DFT results

When an IrO2(100) contact on ZnWO4(010) is calculated with r²SCAN+rVV10 with HSE06 band edges (remark: this method failed a lab check: a barrier's change between two metals on one substrate), the electron Schottky barrier is 1.67 eV and the hole Schottky barrier is 2.68 eV.